First-principles data

## Cs₂PdBr₅ (space group P4/mmm)
HSE06 results
calculated direct band gap: 1.20 eV

## Zr₃Fe₃BeGe₂ (space group P-62m)
PBE results
net magnetization: 0.00 Bohr magnetons per atom

## K₂CoMnS₄ (space group P2/m)
r2SCAN results
net magnetization: 0.00 Bohr magnetons per atom

## Cs₃ScO₃ (space group C2/m)
HSE06 under pressure (with r2SCAN's cells and pressures) results
change in the lowest direct HSE06 energy gap per unit volumetric strain: -4.02 eV